BeGePAs (No. 24) was studied in r2SCAN, where its transverse elastic wave velocity in the polycrystal equals 3.907 km s⁻¹ and its Debye temperature from elastic constants equals 484.4 K.

CuNiGe3O8 (No. 8) ((100) in-plane biaxial strain of -2.25%) was studied in BEEF-vdW, where its net spin moment equals 0.23 μB per atom.

Within PBEsol, magnesium orthosilicate (No. 36) is found to have a softest optical mode frequency at q = 0 (negative if unstable) of 99.14 cm-1, an orientationally averaged electronic relative permittivity ε_r,∞ of 3.324 and a n_∞ (orientational average) of 1.823. Experiment gives Mg2SiO4 (olivine) a refractive index of 1.651 (at 589 nm, mean index).

Within r2SCAN, ordered LiCl0.5I0.5 (No. 122) is found to have a V/N of 26.2 Å^3/atom.

Within HSE03+SOC, YTi2N3 (No. 164) is found to have a calculated band gap of 0.00 eV.

Within PBEsol, Li2HgS2 (No. 139) is found to have a softest optical mode frequency at q = 0 (negative if unstable) of -51.62 cm-1.

MgTi2Rh (P4mm) (at 6 GPa) was studied in HISS, where its softest optical mode frequency at q = 0 (negative if unstable) equals 175.5 cm-1.

Within PBEsol, MgSnSeO6 (No. 149) is found to have a softest optical mode frequency at q = 0 (negative if unstable) of 115.7 cm-1, an orientationally averaged electronic relative permittivity ε_r,∞ of 3.947, a n_∞ (orientational average) of 1.987 and an extraordinary minus ordinary refractive index of -0.200.

Within HSE06, Ga4P2AsSb (No. 156) is found to have a calculated band gap of 0.32 eV.

ordered InP0.25As0.75 (No. 115) was studied in r2SCAN, where its Debye temperature from elastic constants equals 261.1 K.

PdAl2 (No. 189) was studied in rSCAN (remark: doubtful: it includes the strain energy of another functional's geometry), where its ΔE_f equals -0.59 eV atom⁻¹.

ζ-Ti4N3 was studied in PET-MAD-S 1.6 (machine-learned potential) (remark: doubtful: the cell is unstable against strain in DFT), where its modulus of rigidity (Hill average) equals 117.3 GPa, its Young's modulus E in the Hill approximation equals 296.5 GPa, its C11 equals 401.8 GPa, its C12 equals 105.2 GPa, its C13 equals 122.3 GPa and its C33 equals 376.8 GPa.

CdAgCu (No. 107) was studied in r2SCAN, where its theoretical density equals 9.683 g cm⁻³, its average nearest-neighbor distance equals 2.691 Å, its a equals 3.171 Å, its cell length c equals 9.681 Å and its average nearest-neighbor distance at the 12-coordinate Cd site equals 2.918 Å.

Pt7In (No. 225) was studied in mBEEF, where its calculated band gap equals 0.00 eV.

Within r2SCAN, CsRb2MgBr5 (No. 71) (under biaxial strain of +1.5% in the (100) plane, other dimensions fixed) is found to have a static relative permittivity of 7.2.

D022-Mn3Ga (I4/mmm) (-2% uniaxial strain along [001]) was studied in PBEsol+DMFT, where its highest long-lived on-site d-electron moment in the paramagnetic (PM) phase equals 2.893 μB and its maximum equal-time d-shell moment equals 3.243 μB.

Within r2SCAN, In2Te (No. 12) ((001) in-plane biaxial strain of -1.5%) is found to have a DOS within ~0.2 eV of E_F of 0.321 states/eV per atom.

Ti2MnVPt4 (No. 65) was studied in r2SCAN, where its DOS within ~0.2 eV of E_F equals 0.634 states/eV per atom, its electron spin polarization in an energy window around E_F equals -9.18 % and its max. atomic spin moment m_s equals 4.003 μB.

PbCd3TeSSe2 (No. 8) was studied in r2SCAN, where its average nearest-neighbor distance at the 4-coordinate Cd site equals 2.691 Å.

Y2S2Se (No. 71) was studied in LDA, where its electron effective mass m* equals 0.41 m₀.

MgZnI3Br (No. 1) was studied in rVV10, where its softest optical mode frequency at q = 0 (negative if unstable) equals 39.37 cm-1.

ScInS2 (No. 194) ((0001) in-plane biaxial strain of -3%) was studied in N12, where its V/N equals 20.5 Å^3/atom.

sodium ozonide (No. 4) was studied in HSE06 (remark: doubtful: it relaxed to a cell whose proportions differ from the given one's by over 8%; without LO-TO splitting), where its ω_max(Γ) equals 1136 cm-1.

Mn4FeGa (No. 12) was studied in PET-OMat-S (machine-learned potential), where its V/N equals 12.0 Å^3/atom.